| Formula | Symmetry | System | Method | Remark | Result |
|---|---|---|---|---|---|
| ZrMoCN | P31m | - | TASK | - | density of states within about 0.4 eV of the Fermi energy 0.419 states/eV per atom |
| ZrV5C6 | P4/mmm | - | DFT-r2SCAN | - | density of states within about 0.4 eV of the Fermi energy 0.560 states/eV per atom |
| Cr3WSb8 | P422 | -1.2% biaxial strain in the (110) plane | DFT (LDA) | - | density of states within about 0.4 eV of the Fermi energy 0.723 states/eV per atom; spin polarisation near the Fermi level 21.19 %; largest single-site spin moment (m_max) 2.780 Bohr magnetons |
| CoInO4 | P21/c | - | DFT-PBEsol | - | density of states within about 0.4 eV of the Fermi energy 0.506 states/eV per atom; spin polarisation near the Fermi level -60.08 %; highest Γ-point phonon frequency of the simulation cell 683.3 1/cm; largest single-site spin moment (m_max) 0.994 Bohr magnetons |
| Mo2PdIr5 | Amm2 | - | DFT-PBEsol | - | density of states within about 0.4 eV of the Fermi energy 0.735 states/eV per atom; polycrystalline shear modulus in the Voigt-Reuss-Hill approximation 172.7 GPa; modulus of elasticity (Hill average) 444.6 GPa; highest Γ-point phonon frequency of the simulation cell 227.9 1/cm; ΔH_mix relative to MoIr3 (P63/mmc) and MoPd3 (P63/mmc) 41.50 meV per atom; Poisson's ratio from the Hill-averaged bulk and shear moduli 0.288 |
| Ta2Mo | P4/mmm | - | r²SCAN+SOC | - | density of states within about 0.4 eV of the Fermi energy 0.922 states/eV per atom |
| Y3Ni2O6 | I4/mmm | - | PBEsol+SOC | - | density of states within about 0.4 eV of the Fermi energy 0.319 states/eV per atom |
| La3Y3InGa2Ge3 | C2 | +1.5% biaxial strain in the (001) plane | DFT-r2SCAN | - | density of states within about 0.4 eV of the Fermi energy 0.689 states/eV per atom; E(ε) − E(0) 5.187 meV per atom; average in-plane normal stress (+ tensile, − compressive) 2.016 GPa |
| SrMgAgSn2 | F222 | - | DFT-PBEsol | - | density of states within about 0.4 eV of the Fermi energy 0.242 states/eV per atom |
| Al2TaNbSe8 | Immm | - | DFT (LDA) | - | density of states within about 0.4 eV of the Fermi energy 0.256 states/eV per atom |
| Ni9Ga2Ge | P-3m1 | - | DFT (LDA) | - | density of states within about 0.4 eV of the Fermi energy 1.079 states/eV per atom; largest single-site spin moment (m_max) 0.000 Bohr magnetons |
| VSSe | P3m1 | - | MS-B86bl | - | density of states within about 0.4 eV of the Fermi energy 0.257 states/eV per atom; spin polarisation near the Fermi level -26.99 %; largest single-site spin moment (m_max) 1.032 Bohr magnetons |
| Mg3Pb4S7 | R-3m | +0.75% uniaxial strain along [0001] | r²SCAN+SOC | - | density of states within about 0.4 eV of the Fermi energy 0.046 states/eV per atom |
| Pb8Si7C | R3m | - | optB88-vdW | - | density of states within about 0.4 eV of the Fermi energy 0.205 states/eV per atom |
| Hg3PtSn8 | Pm-3m | - | r²SCAN+SOC | doubtful | density of states within about 0.4 eV of the Fermi energy 0.521 states/eV per atom |
| PtInSn | F-43m | - | LAK | doubtful | density of states within about 0.4 eV of the Fermi energy 0.366 states/eV per atom |